Simulation summary

amorphous In-Zn oxide (In:Zn = 5:1), O atom (bonded to 2 In and 1 Zn; 1.77 Å from the defect) at interstitial H (charge -1; as a hydroxyl; nearest metals Zn at 2.1 Å, In at 2.5 Å, In at 2.5 Å, In at 2.6 Å and In at 3.2 Å) by r2SCAN (remark: such values missed their lab check; a learned potential made the glass; it may ionize in a larger cell; metals trap two of the electrons, and in HSE06 such forms are almost never as stable as charge +1) -> nuclear quadrupole coupling constant C_Q of ¹⁷O 4.42 MHz, EFG asymmetry parameter η 0.46
amorphous InGaZnO4 (a-InGaZnO4), O atom (neighbours Zn at 2.06 Å (which has 4 O), In at 2.11 Å (5 O), In at 2.15 Å (5 O), In at 2.24 Å (6 O); 2.32 Å from the defect) at an O vacancy (charge +2; the missing O was bonded to 2 In, 1 Ga and 1 Zn; nearest metals In at 2.3 Å, In at 2.3 Å, Zn at 2.5 Å, Ga at 2.9 Å and Ga at 3.2 Å) by HSE06 on r2SCAN geometries (remark: such values missed their lab check; a learned potential made the glass; the sign means little, as η is near 1) -> nuclear quadrupole coupling constant C_Q of ¹⁷O -2.13 MHz, EFG asymmetry parameter η 0.90